CrHfNi6 [Pmm2, orthorhombic] | DFT (r2SCAN) | electronic density of states near the Fermi level (within about 0.4 eV): 1.012 states/eV per atom | largest local spin magnetic moment μ_spin: 2.693 Bohr magnetons
Co6NiTi5 [Immm, orthorhombic] | OFR2 | electronic density of states near the Fermi level (within about 0.4 eV): 0.787 states/eV per atom
ordered Ta0.5Nb0.5S2 [P-3m1, trigonal], biaxially strained by +2% in the (0001) plane | rVV10 | electronic density of states near the Fermi level (within about 0.4 eV): 0.726 states/eV per atom | strain energy per atom: 11.66 meV/atom | half-trace of the in-plane stress tensor (compression negative): 4.399 GPa
MgLaYAl [P-43m] | revTPSS | electronic density of states near the Fermi level (within about 0.4 eV): 0.772 states/eV per atom
V2MoSe6 [P1], P1 order | HSEsol | electronic density of states near the Fermi level (within about 0.4 eV): 0.217 states/eV per atom
Pb2CdSnTe4 [Cccm] | BEEF-vdW | electronic density of states near the Fermi level (within about 0.4 eV): 0.115 states/eV per atom
Ag3Ni5Sn4Zr4 [P-43m, cubic] | r²SCAN+rVV10 | electronic density of states near the Fermi level (within about 0.4 eV): 0.348 states/eV per atom
HT-TiPtGe [Pnma], -1.5% biaxial strain in the (001) plane | BLYP (remark: doubtful: the average over energy may be far from the value at the Fermi level itself, and can even change the other way) | electronic density of states near the Fermi level (within about 0.4 eV): 0.474 states/eV per atom
RuPt4Ni3Si4 [Pm] | BEEF-vdW | electronic density of states near the Fermi level (within about 0.4 eV): 0.333 states/eV per atom
C2MoN4RuTa4 [Cm, monoclinic], under biaxial strain of +1.5% in the (001) plane, other dimensions fixed | DFT (PBEsol) | electronic density of states near the Fermi level (within about 0.4 eV): 0.446 states/eV per atom | strain energy per atom: 9.380 meV/atom | half-trace of the in-plane stress tensor (compression negative): 8.811 GPa
Ag2Cu4In3PdSn2 [Pm, monoclinic], uniaxially strained by +2% along [001] | DFT (PBEsol) | electronic density of states near the Fermi level (within about 0.4 eV): 0.357 states/eV per atom | stress along the uniaxial loading direction (positive for tension): 1.024 GPa
Ag2MnSb2Se6 [C2/m, monoclinic] | DFT-LDA | electronic density of states near the Fermi level (within about 0.4 eV): 0.394 states/eV per atom | DOS spin polarization near EF: 41.48 % | largest local spin magnetic moment μ_spin: 3.644 Bohr magnetons
AsIn6S4 [Cmcm, orthorhombic] | DFT (r2SCAN) (remark: doubtful: it relaxed to a cell whose proportions differ from the given one's by over 8%) | electronic density of states near the Fermi level (within about 0.4 eV): 0.222 states/eV per atom
Co5Ga6Mn [Cmmm, orthorhombic], fixed MnCo5Al6 cell | optPBE-vdW | electronic density of states near the Fermi level (within about 0.4 eV): 0.628 states/eV per atom | DOS spin polarization near EF: -27.17 % | largest local spin magnetic moment μ_spin: 1.102 Bohr magnetons
GeSnC [Fdd2] | DFT (PBEsol) (remark: doubtful: the cells may differ in a second way, such as a distortion that only some of them made, so their differences needn't come from the stated change) | electronic density of states near the Fermi level (within about 0.4 eV): 0.320 states/eV per atom
Li5MnPt6 [Immm], spins ferromagnetic | optPBE-vdW | electronic density of states near the Fermi level (within about 0.4 eV): 0.466 states/eV per atom | DOS spin polarization near EF: 21.35 % | largest local spin magnetic moment μ_spin: 3.407 Bohr magnetons